Simulation summary

With hybrid DFT (HSE06), we obtain for trigonal gallium niobium fluoride (GaNbF6) in P312 a calculated minimum direct band gap of 4.43 eV and a calculated Eg (with SOC) of 4.25 eV.